First-principles data

Q: What does DFT-HSE06 give for zirconium-site ruthenium (RuZr) in monoclinic zirconium dioxide (charge -3, spin 1/2, about C1 symmetry, nucleus: Ru with 4 O at 1.98 to 2.13 Å and 2 Zr at 2.68 to 2.79 Å, part of the defect and with the most spin) (remark: not checked against measurements; this charge is never the stable one)?
A: The e²Qq/h for ¹⁰¹Ru is 128 MHz and the quadrupolar asymmetry parameter η<sub>Q</sub> is 0.50.

Task: estimate the harmonic transition-state theory on rev-vdW-DF2 result for CH<sub>3</sub>N(ads) → CH<sub>3</sub>(ads) + N(ads) on Al-terminated D023-ZrAl<sub>3</sub>(110) (remark: this method missed its lab check on barriers).
Answer: log10(k<sub>1</sub>/s⁻¹), forward step, T = 200 °C -2.3, log10(k<sub>1</sub>/s⁻¹), forward step, T = 300 °C 0.6, log10(k<sub>1</sub>/s⁻¹), forward step, T = 400 °C 2.7 and log10 of the backward rate constant in site⁻¹ s⁻¹ at 300 °C and unit coverages -3.1

Task: estimate the DFT-PBEsol result for the band of the antisymmetric Mo-Cl stretch of Cl bonded to Mo (2 modes per cell) at the reacting site before the step O-MoCl4* + H2O → O-MoCl3(OH)* + HCl (earlier: MoCl5 binds at O-H and loses Cl as HCl) on hydroxylated α-Al2O3(0001), with 15.3 bridging OH per nm² (1.4 nm² cell) (remark: not checked against measurements; less sure, as it couples to atoms that were held).
Answer: IR intensity per cell with the field normal to the surface 6.3 km/mol

Q: What does RPBE//rev-vdW-DF2 give for the reaction CH3OH* + O* → CH3O* + OH* on Mo(110) precovered with 10.7 O per nm² (1.12 nm² cell) (remark: the layer rearranges into a lower form than its reference; the layer has a lower arrangement that the search missed; the layer rearranges into a higher form than its reference, and a lower one may exist)?
A: The activation energy of the reverse reaction from the separately adsorbed products is 1.39 eV.